Calculated properties

Within TASK on r2SCAN geometries, heavily B-doped In2O3 (Ia-3) with 3.12% substitution on the In sublattice (9.5×10²⁰ cm⁻³) (r2SCAN cell dimensions of the dopant-free crystal, periodic neutral dopants on 6-coordinate sites with O ligands, local point group 1, spin-orbit effects excluded) (remark: not checked against measurements; another form is close in energy, and other methods may prefer it) is found to have a calculated mean energy of the impurity band in the gap (above the valence band edge) of 0.23 eV, a calculated bottom of the impurity band in the gap (above the valence band edge) of 0.07 eV, a calculated top of the impurity band in the gap (above the valence band edge) of 0.38 eV, a filling of the impurity band in the gap of 100 %, a share on B of the impurity band in the gap of 0.0 % and a share on B's neighbors of the impurity band in the gap of 51 %.